Crystal  Space group  System  Method  Result
HfGe  P63/mmc  -  rSCAN  electronic density of states near the Fermi level (within about 0.2 eV) 0.127 states/eV per atom
monoclinic CuTe2S  Cm, monoclinic  with the lattice vectors of AgTe2S  r2SCAN+SOC  electronic density of states near the Fermi level (within about 0.2 eV) 0.375 states/eV per atom; average electron speed at the Fermi level 4.674 10⁵ m/s
MgV4GaC2  P-6m2  -  N12  electronic density of states near the Fermi level (within about 0.2 eV) 0.548 states/eV per atom
TiAgInSn  Pmmm  on the lattice of ZrAgInSn  GGA-PBEsol  electronic density of states near the Fermi level (within about 0.2 eV) 0.551 states/eV per atom; average electron speed at the Fermi level 4.215 10⁵ m/s; free-carrier plasma energy averaged over all directions 4.388 eV; ρ × λ (directional average) 14.78 10⁻¹⁶ Ω m²
tetragonal intermetallic CoNiZn2  P4/mmm, tetragonal  -  HSE03  electronic density of states near the Fermi level (within about 0.2 eV) 0.333 states/eV per atom; average electron speed at the Fermi level 5.353 10⁵ m/s
cubic intermetallic LiNiAl2  Fm-3m, cubic  -  r2SCAN+rVV10  electronic density of states near the Fermi level (within about 0.2 eV) 0.240 states/eV per atom; average electron speed at the Fermi level 9.584 10⁵ m/s
orthorhombic scandium vanadium nitride (ScV2N3)  Immm, orthorhombic  with the lattice vectors of ScTi2N3  LDA  electronic density of states near the Fermi level (within about 0.2 eV) 0.700 states/eV per atom
cubic intermetallic VSn  P213, cubic  -  r²SCAN  electronic density of states near the Fermi level (within about 0.2 eV) 0.649 states/eV per atom; energy per atom referenced to the P6/mmm structure 189.4 meV/atom
monoclinic AlGa3N3Sb  Cm, monoclinic  -  GGA-PBEsol  electronic density of states near the Fermi level (within about 0.2 eV) 0.051 states/eV per atom; isotropic shear modulus μ (Hill approximation) 63.13 GPa; aggregate Young's modulus Y (VRH) 162.1 GPa; ν_VRH 0.283; longitudinal sound speed in the polycrystalline material 6.028 km/s; transverse elastic wave velocity in the polycrystal 3.313 km/s
monoclinic Si2GeGa  Cm, monoclinic  -  GGA-PBEsol  electronic density of states near the Fermi level (within about 0.2 eV) 0.226 states/eV per atom; isotropic shear modulus μ (Hill approximation) 34.59 GPa; aggregate Young's modulus Y (VRH) 85.14 GPa; free-carrier plasma energy averaged over all directions 5.265 eV; ρ × λ (directional average) 18.07 10⁻¹⁶ Ω m²; ν_VRH 0.231
orthorhombic intermetallic NbPd2  Immm, orthorhombic  -  r²SCAN  electronic density of states near the Fermi level (within about 0.2 eV) 0.589 states/eV per atom; average electron speed at the Fermi level 5.710 10⁵ m/s
cubic intermetallic Pd2InGa  Fm-3m, cubic  -  LDA  electronic density of states near the Fermi level (within about 0.2 eV) 0.365 states/eV per atom; average electron speed at the Fermi level 8.960 10⁵ m/s
tetragonal intermetallic Zr2AuZn  P4/mmm, tetragonal  -  HISS  electronic density of states near the Fermi level (within about 0.2 eV) 0.717 states/eV per atom; average electron speed at the Fermi level 4.433 10⁵ m/s
cubic intermetallic ScZrRhCu  F-43m, cubic  at a pressure of 3 GPa  TM  electronic density of states near the Fermi level (within about 0.2 eV) 0.734 states/eV per atom; average electron speed at the Fermi level 3.975 10⁵ m/s
orthorhombic intermetallic TiIr  Cmcm, orthorhombic  -  GGA-PBEsol  electronic density of states near the Fermi level (within about 0.2 eV) 0.870 states/eV per atom; isotropic shear modulus μ (Hill approximation) 87.11 GPa; aggregate Young's modulus Y (VRH) 233.9 GPa; energy per atom referenced to the Cmmm structure 5.66 meV/atom; ν_VRH 0.343; longitudinal sound speed in the polycrystalline material 5.162 km/s
Ta3Zr2CN4  P3m1  -  r²SCAN  electronic density of states near the Fermi level (within about 0.2 eV) 0.515 states/eV per atom